the In0.625Ga0.375As0.375P0.625/AlAsP (31.25% P) interface on a (001) GaAs substrate was studied in HSE06+SOC, where its electron barrier from the first layer into the second equals 0.142 eV, its hole barrier from the first layer into the second equals 0.511 eV, its calculated first layer's gap equals 1.278 eV and its calculated second layer's gap equals 1.930 eV.

SrZrO3/LaGa0.5In0.5O3 on LaGa0.5In0.5O3(001) was studied in a dielectric-dependent hybrid+SOC (remark: this method failed a lab check: barrier for electrons), where its electron barrier from the first layer into the second equals 0.009 eV.

KNbO3/LaAl0.25Sc0.75O3 on SrHfO3(001) was studied in a dielectric-dependent hybrid+SOC (remark: this method failed a lab check: barrier for electrons), where its electron barrier from the first layer into the second equals 3.174 eV.

Within HSE06+SOC, Zn0.625Cd0.375S0.625Se0.3125Te0.0625/ZnSe on ZnSe(110) is found to have an electron barrier from the first layer into the second of 0.285 eV, a hole barrier from the first layer into the second of -0.148 eV, a calculated first layer's gap of 2.186 eV and a calculated second layer's gap of 2.323 eV.